Crystal	Symmetry	Case	Method	Remark	Result
diamond cubic Si	#227	B at an interstitial site (B$_{\mathrm{i}}$), charge -1, C1 but nearly Cs symmetry, local vibrational mode: the 3rd highest of 3	r2SCAN meta-GGA	less sure, as it changed much in a smaller cell	fraction of the mode's kinetic energy on a nearby Si atom (largest contribution among 3 such atoms) 0.33; fractional contribution to the mode kinetic energy from a Si neighbour 1.94 Å away from the B of the defect 0.16; KE(defect B)/KE(mode) 0.13; normalized kinetic energy distribution (KED) weight of the Si atom contributing 2nd most to the mode out of 3 nearby 0.09; fractional contribution of a nearby silicon atom to the kinetic energy of the mode (3rd highest of 3 such contributions) 0.09; fractional contribution to the mode kinetic energy from a Si neighbour 2.00 Å away from the B of the defect 0.05
4H-SiC	P63mc	B on Si's site next to interstitial C, 4H polytype, charge +1, Cs symmetry, local vibrational mode: the highest of 5, shared by the defect's B and C	r2SCAN meta-GGA	-	KE(defect C)/KE(mode) 0.50; KE(defect B)/KE(mode) 0.47; polar angle θ of the displacement relative to c (defect C) 57 degrees